First-principles data

| compound | space group | case | functional | remark | result |
|---|---|---|---|---|---|
| (001)-oriented NbSi surface | P213 | 10.0 Å film | HSE12s+SOC | - | computed band gap Eg 0.00 eV |
| IrNi3CuAl5 | P4mm | neutral nickel vacancy (next to 8 Al), 40-atom cell | HSE06 | - | electronic DOS in a window of about ±0.4 eV centered on the Fermi energy 0.237 states/eV per atom |
| ZnCd3O8 | R-3 | - | MACE-MPA-0 (machine-learned potential) | - | isotropic shear modulus μ (Hill approximation) 36.45 GPa; polycrystalline Young's modulus (Hill) 99.30 GPa; maximum zone-centre vibrational frequency of the computational cell 758.0 cm⁻¹; enthalpy of mixing ΔH_mix from the Pa-3 end members ZnO2 and CdO2 15.99 meV/atom; Hill-averaged Poisson ratio 0.362; longitudinal wave speed cL in a polycrystal 5.299 km/s |
| BaMnF4 | Cmc21 | (010) surface, 22.6 Å film | r2SCAN | not the ground state | surface energy σ 0.38 J m⁻² |